- Br3 Ge1 Rb5 Zn1 [No. 11]: DFT (r2SCAN) ΔHf -1.25 eV atom⁻¹
- As4 Fe3 Zn3 [No. 12]: r2SCAN+rVV10 mass per unit volume 6.98 g cm⁻³, energy above the convex hull of competing phases 74 meV/atom, cohesive energy (E_coh) 3.29 eV atom⁻¹, density of states at the Fermi level 0.27 per eV per atom
- B13 O6 S9 [No. 143]: r2SCAN+rVV10 calculated electronic band gap 3.26 eV
- LiNbO3-type ZnSnO3 [No. 161]: r2SCAN+rVV10 ΔHf -1.82 eV atom⁻¹
- FeReF7 [Pmmm]: r2SCAN+U+rVV10 net magnetization 0.00 μB per atom
- Mo1 O5 V2 [No. 9]: r2SCAN+U maximum local magnetic moment 1.64 μB, spontaneous magnetization 0.13 T, E(lowest non-FM order) − E(FM) -11.4 meV per magnetic atom
- Sr7Tc8O24 [P-4m2]: DFT (r2SCAN) modulus of rigidity 80 GPa, E 210 GPa
- Co1 O7 Ta2 [No. 2]: HSE06+D3 atomic volume 10.9 Å^3/atom
- F3 Pb2 [No. 123]: r2SCAN+rVV10 atomic volume 18.4 Å^3/atom
- β-B2O3: r2SCAN0 ΔHf -2.60 eV atom⁻¹ [experiment: B2O3 (phase not stated): formation enthalpy = -1273 kJ/mol (298 K)]
- B6 H24 La1 Sc1 [No. 202]: r2SCANh ΔHf -0.32 eV atom⁻¹
- Ba2 Ge1 Se2 Te2 [No. 62]: G0W0 with spin-orbit coupling calculated electronic band gap 2.08 eV
- Au1 Hf1 W1 Zr1 [No. 129]: DFT (r2SCAN) bulk elastic modulus 159 GPa
- Cs3 Sm7 Te12 [No. 31]: HSEsol mass per unit volume 5.75 g cm⁻³, energy above the convex hull of competing phases 9 meV/atom
- Ga1 Mo1 Nb1 O7 [No. 146]: r2SCAN+rVV10 atomic volume 18.1 Å^3/atom
- Zr8CrCo15 [R-3m]: DFT (r2SCAN) atomic volume 14.1 Å^3/atom
- Co3 Pd9 Te8 [No. 5]: DFT (r2SCAN) calculated electronic band gap 0.00 eV
- Ir2 S3 Si3 [No. 148]: DFT (r2SCAN) calculated electronic band gap 1.34 eV
- O6 Ru1 Y2 [No. 13]: r2SCAN+rVV10 atomic volume 12.2 Å^3/atom
- B1 Fe1 Ru2(11-20) surface [No. 194]: DFT (r2SCAN) work function φ 4.09 eV
- Ba1 N4 Ti2 Zn1 [No. 51]: DFT (r2SCAN) net magnetization 0.00 μB per atom
- Lu2 Re1 Ru9 Sn5 Ta3(1 1 8) surface [No. 119]: DFT (r2SCAN) surface energy γ 2.25 J/m²
- Mg1 Mn1 Sn1 [No. 216]: DFT (r2SCAN) net magnetization 0.00 μB per atom
- SrMoC [Pmmn]: DFT (r2SCAN) net magnetization 0.00 μB per atom